Calculated properties

* Na$_3$LiCu$_2$As$_2$ in Pm: GGA-PBEsol average distance d$_{avg}$ from Na to the 15 nearest atoms 3.232 angstrom, average distance d$_{avg}$ from Li to the 15 nearest atoms 3.222 angstrom